{"formula": "AgInS2", "sg": "R-3m", "case": "at 8 GPa", "observed": "AgInS2 (phase not stated) at ambient pressure: band gap = 1.95 eV", "xc": "HSE06", "calculated E_gap [eV]": 0.83}
{"formula": "hexagonal Li₃Ru₂Y", "sg": "P6/mmm, hexagonal", "xc": "PBEsol", "atomic volume [A^3/atom]": 15.8}